Calculated properties

With PBE0@PBE, we obtain for SnSrSe<sub>2</sub> (Fd-3m) a calculated band gap of 2.70 eV.

Calculations on B<sub>3</sub>Sb<sub>2</sub>As (Imm2) (+1.5% biaxial strain in the (001) plane) with HSE06+D3(BJ) yield a calculated band gap of 1.13 eV.